low-density a-InGaZnO<sub>4</sub> (ρ = 4.75 g/cm³), O atom (of a hydroxyl; neighbours Ga at 1.96 Å (which has 3 O), Ga at 2.17 Å (5 O), In at 2.22 Å (5 O); H at 1.002 Å; 1.0 Å from the defect) at an O vacancy holding two H (charge +2; as one H on metal and a hydroxyl; the missing O was bonded to 1 Ga and 2 Zn; nearest metals Ga at 1.8 Å, Zn at 2.5 Å, Zn at 2.8 Å, In at 3.1 Å and Ga at 3.7 Å) by HSE06 on r2SCAN geometries (remark: such values missed their lab check; a learned potential made the glass) → ¹⁷O C_Q -3.84 MHz, EFG asymmetry parameter η 0.26